## ZrTe3 in P2_1/m
r²SCAN+rVV10, from the Fermi surface results
mean plasma frequency: 3.30 eV

## Ba2SbTe2F3 in Aem2
HSE06 with spin-orbit coupling results
CB-edge spin splitting Δc from HSE06: 157 meV
proportion of conduction band edge spin polarization along one axis, HSE06 hybrid functional: 100 %
HSE06-calculated overall uniaxial share of spin polarisation at the conduction band edge: 100 %